First-principles data

Compound & Symmetry & System & Functional & Remark & Result \\
\hline
gas-phase EI fragmentation pathway ReOF + e⁻ → ReF + O⁺ + 2e⁻ & - & - & ωB97M-V//ωB97X-D3(BJ) & not checked against measurements; a ground state's spin is unsure & thermochemical reaction threshold ΔE(0 K) 20.23 eV \\
the reaction CH* → C* + H* on Rh(111) precovered with 6.0 I per nm² & - & 1.01 nm² cell & rev-vdW-DF2 & this method missed its lab check on clean surfaces' barriers & activation energy (E_a) relative to the adsorbed reactant state 1.37 eV; E_a of the reverse step, with the products adsorbed apart as the reference 0.67 eV; ΔΔE_TS (covered − clean, each vs. gas phase) 0.85 eV \\
bare monoclinic WO3(001) & - & ordered monolayer of the carboxylic acid C7H6O2 (R-COOH → RCOO* + H*, R = phenyl, H* on a surface anion), 3.69 molecules per nm², 2 per cell & rev-vdW-DF2 & this kind of calculation missed its lab check; protons moved, so the layer isn't quite the equation's product & monolayer thickness (top atom of the uncoated surface to top atom of the molecules, excluding H) 4.3 Å \\
Cu substituting for Ni at the Σ11 (113)[1-10] symmetric tilt grain boundary in fluorite NiSi2 & - & one solute atom per 0.72 nm² & RPBE & not checked against measurements & Rice-Wang embrittlement energy per solute atom, signed negative for embrittlers and positive for cohesion enhancers, solute at its lowest-energy site on either fracture surface -0.64 eV \\
zinc-blende AlP & F-43m & Ge on P's site, in the growth that favours it most, with chemical potentials relative to the elements of 0 eV for Ge and -1.49 eV for P & r2SCAN with HSE06 band edges & not converged with the cell's size; not checked against measurements & defect formation energy ΔH_D,q (q = +2, E_F = E_V) 0.89 eV \\
ordered In0.125Al0.875N & Cm, #8 & B_i, atomically ordered alloy & r2SCAN with HSE06 band edges & a lower state may be missing; an unsure finite-size correction; such peaks were too low in GaN & E_em (radiative h⁺ capture, initial charge +2) 1.17 eV \\
solid Ge3NH9 (SMILES [GeH3][N]([GeH3])[GeH3]) & - & molecular crystal, SG P-1, 2 f.u./primitive cell, hypothetical packing modeled on the Si analog & r2SCAN-D4//rev-vdW-DF2 & the same calculation in rev-vdW-DF2 missed its lab check on differences between like compounds; melting and decomposition are ignored & log10 of the vapor pressure in Pa at -125 °C -2.3; log10 of the vapor pressure in Pa at -75 °C 2.0; log10 of the vapor pressure in Pa at -25 °C 4.6; log10 of the vapor pressure in Pa at 25 °C 6.3; temperature for a sublimation pressure of 1 Torr 200 K \\
clean (0001) facet of α-phase Al2O3 & - & ordered monolayer of the thiol C6H5F9S (R-SH → RS* + H*, R = 1H,1H,2H,2H-perfluorohexyl, H* on a surface anion), 2.56 molecules per square nanometre, with 1 in the computational cell & BEEF-vdW on rev-vdW-DF2 geometries & this kind of calculation missed its lab check; such changes were mostly too negative & coating-induced vacuum level shift without band bending 0.21 eV \\
interstitial hydrogen near the interface between Al2O3 and Si(001) & - & 6.4 Å into the amorphous Al2O3 from interface 2, the lower (001) face of Si against Al2O3, bonded to 1 O at charge +1, bonded to 2 Al at charge -1 & HISS & one site in one model; the same calculation in HSE06 missed its lab check & +1/-1 trap level above the silicon valence band edge 1.14 eV \\
amorphous InZnO_x (In/Zn = 1/3) & - & Zn atom (with a share of the trapped electrons; neighbours O at 1.98, 1.99 and 2.06 Å; nearest metal Zn at 2.51 Å; 1.91 Å from the defect) at an O vacancy (charge 0; the missing O was bonded to 4 Zn; nearest metals Zn at 1.5 Å, Zn at 1.9 Å, Zn at 2.2 Å, Zn at 2.3 Å and Zn at 3.3 Å) & r2SCAN ΔSCF & not checked against measurements; a learned potential made the glass; includes a lasting rearrangement of the glass & ΔE_B(Zn 2p) with respect to the pristine-film Zn average -0.09 eV \\
m-ZrO2(-111) hydroxylated with 4.5 bridging OH nm⁻² & - & HfCl4 adsorbed on a full inhibitor layer of ethanol (bound by EtOH + OH* → C2H5O* + H2O; 4.5 per nm²), 1.33 nm² of surface per supercell & transition-state theory on ωB97M-V//r2SCAN+rVV10 & not checked against measurements; with estimated vibrations & common logarithm of k_des in s⁻¹ for the molecularly adsorbed species leaving intact at 150 °C 11.6; common logarithm of k_des in s⁻¹ for the molecularly adsorbed species leaving intact at 250 °C 12.5 \\
β-Ga2O3 & C2/m, #12 & H_i, charge state +1, free-carrier scattering neglected, defect concentration 1 × 10²⁰ cm⁻³ & HSE06 (partly with r2SCAN force constants) + T-matrix and Boltzmann transport & the same calculation in r2SCAN missed its lab check on dopants that give free carriers; the defect's scattering is probably a little low; the longest shear waves are probably too slow & average rate of phonon scattering by defects at 1 THz 0.066 ns⁻¹ \\
rhombohedral LaAlO3 & R-3c, #167 & H_i, charge +1, C1 symmetry, local vibrational mode: the 3rd highest of 3, a bend or wag of H across its bond to O & PBEsol at r2SCAN's lattice & - & harm. freq. 1030 cm-1 \\
the gas-phase dissociative electron attachment e⁻ + AsO(OH)2 → AsO(OH) + OH⁻ & - & - & B2GP-PLYP-D3(BJ)//ωB97X-D3(BJ) & not checked against measurements & thermochemical reaction threshold ΔE(0 K) -0.36 eV \\
pair of neutral Sn and Hf atoms in vacuum & - & state: lowest found, energy reference: free atoms & scalar-relativistic Hartree-Fock & not checked against measurements; lacks spin-orbit coupling, which matters here & energy relative to the separated atoms at R = 1.1 Å 181.5 eV; energy relative to the separated atoms at R = 1.2 Å 121.2 eV; energy relative to the separated atoms at R = 1.3 Å 81.86 eV; energy relative to the separated atoms at R = 1.4 Å 55.45 eV; energy relative to the separated atoms at R = 1.5 Å 37.78 eV; energy relative to the separated atoms at R = 1.6 Å 25.92 eV \\
Si(100)-(2×1), with one F on each dimer atom & - & etch step (*O)2(*SiF)SiF + HF(g) → (*O)(*SiF)SiF2 + *OH (HF breaking the Si-O back bond; O inserted in two of its back bonds), 1.18 nm² cell & r2SCAN+rVV10 & this method missed its lab check on barriers & E_act (adsorbed reactants → TS) 0.83 eV; transition-state energy relative to the separated reactants 0.47 eV; ΔE‡_rev 1.09 eV; overall activation energy (maximum energy increase from any state to any subsequent state) 0.83 eV \\